Computed values

At the optB88-vdW//rev-vdW-DF2 level, the splitting of surface-bound NH into adsorbed hydrogen and nitrogen atoms on Cu(111) (remark: not checked against measurements) shows a reaction energy with each species adsorbed separately of 1.27 eV.
According to PBE0-D3(BJ)//ωB97X-D3(BJ), the oxidative addition CoCl<sub>2</sub>(g) + SiH<sub>4</sub>(g) → CoH(SiH<sub>3</sub>)Cl<sub>2</sub>(g) (remark: the same calculation in ωB97M-V missed its lab check on transition metals' reaction enthalpies; a species has a lower, rearranged form; a species is a high-lying sextet, not what would really form) has a heat of reaction ΔH at 298 K of 277.0 kJ/mol.
At the HSE06 level, a water interstitial (H2O or 2 OH) in a-InGaZnO<sub>4</sub> (quench rate 3 K ps⁻¹) (at a site beside a void where it rests at charge 0 as a whole molecule, with O bonded to Zn at 2.08 Å, Fermi level at the conduction band minimum, against water vapour) (remark: a learned potential made the glass; not checked against measurements, and a related check on crystals missed; without dispersion; one site in one model) shows an energy of formation for charge state 0 of -0.12 eV.
According to a collision-limit estimate on ωB97M(2)//PBE0-D3(BJ), the gas-phase reaction [Ag(OMe)]2 → 2 Ag(OMe) (remark: not checked against measurements) has a common logarithm of an upper bound on the high-pressure-limit rate constant in s⁻¹ at 200 °C of -2.0, a common logarithm of an upper bound on the high-pressure-limit rate constant in s⁻¹ at 300 °C of 1.5 and a common logarithm of an upper bound on the high-pressure-limit rate constant in s⁻¹ at 400 °C of 4.0.
According to ωB97M-V//ωB97X-D3(BJ), the gas-phase dissociative electron attachment e⁻ + SiCl2(thf) → SiCl(thf)⁻ (as loosely held pieces) + Cl (thf: tetrahydrofuran) (remark: not checked against measurements) has a 0 K thermochemical threshold energy of 3.92 eV.
At the B2GP-PLYP-D3(BJ)//ωB97X-D3(BJ) level, the gas-phase dissociative ionization e⁻ + GaMe(iBu) → GaMe⁺ + iBu + 2 e⁻ (remark: not checked against measurements) shows a 0 K thermochemical threshold energy of 9.06 eV.
According to ωB97M-V/C-PCM//B3LYP-D4, the breaking of the Si-N bond of the SiN_x model cluster Si(NH2)3-NHSi(OH)3 by the HF/H3O⁺ pair in water (3 additional explicit water molecules, 1 M preassociated etchant, associative pathway) (remark: this method missed its lab check) has a free energy of the pre-reaction complex with respect to the isolated reactants at 25 °C of -39.4 kJ/mol, a free energy of the Si–F bond-forming transition state TS1 relative to the isolated reactants at 25 °C of -30.3 kJ/mol, a ΔG for forming the first intermediate, an adduct, from the separate reactants at 25 °C of -135.0 kJ/mol, a ΔG(separated reactants → transition state 2) for forming the Si–O bond at 25 °C of -86.2 kJ/mol, a free energy of intermediate 2 (an adduct) with respect to the isolated reactants at 25 °C of -91.4 kJ/mol and a Gibbs free energy of the third intermediate (adduct) relative to the separated reactants at 25 °C of -96.1 kJ/mol.
According to r²SCAN, the (201) TB in β-Ga<sub>2</sub>O<sub>3</sub> (remark: not checked against measurements) has a bulk cleavage energy on the grain boundary planes of 3.21 J/m^2.
According to r2SCAN+rVV10, B2H6 adsorbed on bare Ru(0001) (coverage 0.99 per nm², reacted: split into B2H5 (on Ru) and H (on Ru), 2 B-H bonds opened) has a total Bader charge on the initial adsorbate atoms of -0.62 e and a ΔWF on adsorption of -0.25 eV.
According to r²SCAN, an In atom (bonded to 6 O; 3.20 Å from the defect) at interstitial H (charge +1; as a hydroxyl; nearest metals In at 2.6 Å, In at 2.6 Å, In at 2.9 Å, In at 3.0 Å and In at 3.2 Å) in In<sub>2</sub>O<sub>3</sub> in the amorphous state (remark: not checked against measurements; a learned potential made the glass; without the cell's charged background, about 0.2 eV higher per unit of positive charge; with the core hole its sign may differ) has an initial-state In 1s core-level shift (CLS) from the mean In binding energy in the defect-free film of -0.20 eV and an initial-state ΔBE(In 1s) vs. the same atom without the defect of -0.04 eV.
At the LDA level, Ca-doped polar orthorhombic Hf<sub>0.5</sub>Zr<sub>0.5</sub>O<sub>2</sub> (Pca2₁) with Ca on 3.12% of cation sites and charge-compensating vacancies on 1.56% of O sites ((111) film, -1% biaxial strain, Zr<sub>16</sub>Hf<sub>15</sub>CaO<sub>63</sub> SQS cell, homogeneous polarization switching with polar and spacer layers interchanged) (remark: the same calculation in r2SCAN+rVV10 missed its lab check; real films switch at far lower fields) shows an intrinsic switching field from the maximum slope of the energy path, forward of 9.3 MV/cm and an E<sub>c</sub>,int from the path's maximum slope, backward direction of 8.4 MV/cm.
At the PBEsol level, ZrO<sub>2</sub> with the monoclinic P21/c structure, Ca acceptors on 3.12% of the cation sublattice, O-site vacancies (1.56%) providing charge compensation (lattice-matched to the polar phase's (001) plane under -3% biaxial strain, own minimum-energy orientation, cation disorder from a single Zr<sub>31</sub>CaO<sub>63</sub> SQS) (remark: not checked against measurements) shows a mean strain-clamped static permittivity, electronic plus ionic of 19.1, a static ε^S<sub>33</sub> in the film frame, long axis along the normal and twofold axis in the plane of 16.4, a tr(ε<sub>∞</sub>)/3 of 5.28, a smallest principal value of ε<sub>r</sub>^S (static) of 16.2, an intermediate principal component of the static permittivity tensor (clamped) of 20.0 and a largest principal static dielectric constant at fixed strain of 21.1.
At the PBEsol level, a C<sub>B</sub> center in c-BN (in the q = +1 charge state) shows a d(C–N) for the 4 closest N atoms of 1.50 Å and a C–N bond-stretching stiffness for each of the 4 N atoms closest to C of 8.6 eV/Å².
At the harmonic transition-state theory on RPBE//rev-vdW-DF2 level, CH<sub>3</sub>NCH<sub>2</sub>* dissociation to CH<sub>3</sub>NCH* + H* on the CoAl(110) surface exposing both Al and Co shows a lg(k<sub>rev</sub>/s⁻¹) at 300 °C, site-normalised, unit coverages of 7.1 and a log10 of the probability of reaction per surface impingement from the gas at 300 °C of 0.0.
At the r2SCAN+rVV10 level, one Ga adatom on unsupported graphene with a tri-vacancy (remark: not checked against measurements; the path didn't fully converge; a trap on the path costs more to leave; leaving the opening costs more) shows an energy barrier for passing through the monolayer from the landing site of 0.14 eV.
According to PBEsol on HSE06 geometries, a P<sub>Si</sub> center in sinoite (Si<sub>2</sub>N<sub>2</sub>O) (charge -2, spin 1/2, about C1 symmetry, nucleus: N with 2 Si at 1.63 Å, 2.68 Å from the atom with the most spin) (remark: this charge is never the stable one) has a ¹⁴N isotropic hyperfine coupling constant of 24.0 MHz, a ¹⁴N anisotropic hyperfine constant b (A∥ = a + 2b) of 3.98 MHz, a quadrupolar coupling constant C<sub>Q</sub> for nitrogen-14 of 0.91 MHz and a ∫(ρ↑ − ρ↓) dV over the atom's Voronoi cell of 0.091 electrons.
According to ωB97M-V//ωB97X-D3(BJ), gaseous CHFI2 (name: fluorodiiodomethane) has an I 5p character of the vertically ionized orbital of 99 % and an RMS radius of the orbital vacated by vertical ionization of 2.3 Å.
At the LDA level, wz-AlN:In,Gd with 4.17% In and 4.17% Gd as percentages of all cation sites (relaxed lattice parameters and positions (zero stress), one Al<sub>44</sub>In<sub>2</sub>Gd<sub>2</sub>N<sub>48</sub> SQS, no configurational averaging) (remark: the same calculation in r2SCAN+rVV10 missed its lab check) shows an ε<sub>∞</sub> perpendicular to c of 4.75 and an ε<sub>zz</sub>^∞ (z ∥ c) of 4.94.
At the ωB97X-D3(BJ) level, the gas-phase reaction Hf(CH3)2Cp2 + SiF(OH)(OSiH3)2 → Hf(OSiF(OSiH3)2)(CH3)2Cp + CpH (second reactant: a molecular model of a silanol beside a fluoride; surface modeled: silica) shows an entropy change from separated reactants to the transition state on the singlet potential energy surface at 298 K and 1 bar of -215.6 J/(mol K) and a change in zero-point energy on going from the free reactants to the singlet transition state of -10.4 kJ/mol.
According to DD-RSH-CAM, an Al<sub>i</sub> center in wurtzite CdS (P6<sub>3</sub>mc, No. 186) (remark: a lower state may be missing; the guest may have taken a host atom's site; a charge may not be stable; this method missed its lab check) has a charge-state transition level (2+/3+) referenced to the VBM of 2.07 eV, a charge-state transition level (2+/3+) under the CBM of 0.74 eV, a charge-state transition level (+/2+) referenced to the VBM of 2.25 eV and a charge-state transition level (+/2+) under the CBM of 0.56 eV.
At the HSE06 ΔSCF on r2SCAN+rVV10 geometries level, a C atom (bonded to 3 H and Si; one of 2 alike) of gaseous dichlorodimethylsilane (SiMe2Cl2) (molecule in vacuo) shows an E<sub>B</sub>(C 1s) (E<sub>vac</sub> = 0, calibrated to one experimental line) of 290.55 eV and a C 1s binding energy shift relative to C bonded to 4 H in gas-phase CH<sub>4</sub> of -0.29 eV.
According to DD-RSH-CAM, a W<sub>Ce</sub> center in ceria (CeO<sub>2</sub>) has a nearest-neighbor W-O distance (charge state +2) of 1.79 Å, a Δr(W) from the lattice site, q = +2 of 0.03 Å, a nearest-neighbor W-O distance (charge state +1) of 1.79 Å and a Δr(W) from the lattice site, q = +1 of 0.05 Å.
According to r²SCAN, an O atom (bonded to 3 Ga at 1.84 to 1.95 Å) in amorphous In-Ga-O with In:Ga = 1:2 (defect-free, melt-quenched sample 1) (remark: such values missed their lab check; a learned potential made the glass) has a ¹⁷O quadrupole coupling constant (C_Q) of 6.61 MHz and an asymmetry parameter η of the electric field gradient tensor of 0.63.
At the optB86b-vdW on r2SCAN geometries level, an Al<sub>W</sub> center in WSi<sub>2</sub> (I4/mmm, No. 139) (remark: not checked against measurements; may not be converged with the cell's size) shows a solution energy of Al relative to bulk Al and bulk W of 3.14 eV.